Computed values

β-SiC / PBE+D3 (remark: doubtful: it includes the strain energy of another functional's geometry) / energy relative to the P3m1 structure -0.59 meV/atom